Task: estimate the GGA-PBEsol result for orthorhombic CaAg$_3$Si$_2$ (Cmmm).
Answer: electronic DOS in a window of about ±0.2 eV centered on the Fermi energy 0.306 states/eV per atom, Hill shear modulus 38.45 GPa, Hill Young's modulus E$_H$ 100.7 GPa, directionally averaged bare plasma frequency 5.862 eV, product of resistivity and electron mean free path, averaged over directions 13.18 10⁻¹⁶ Ω m² and Poisson's ratio (Hill) 0.309

Task: estimate the r²SCAN result for CaSn2As (P4/mmm) (on the lattice of CaSn2Sb).
Answer: electronic DOS in a window of about ±0.2 eV centered on the Fermi energy 0.537 states/eV per atom and average v$_F$ 7.092 10⁵ m/s

Task: estimate the SCAN result for tetragonal BaSr$_3$Zn$_2$ (P4mm).
Answer: electronic DOS in a window of about ±0.2 eV centered on the Fermi energy 0.828 states/eV per atom

Task: estimate the r2SCAN+rVV10 result for monoclinic Sn$_2$Cd$_2$STe$_2$Se (Pm) (using the Sn$_2$Ge$_2$STe$_2$Se cell parameters).
Answer: electronic DOS in a window of about ±0.2 eV centered on the Fermi energy 0.093 states/eV per atom